Li3V2O5 (space group P-1) was studied in r²SCAN+U, where its ρ equals 3.93 g/cm3 and its E<sub>hull</sub> (compound itself excluded from the hull) equals 30 meV per atom.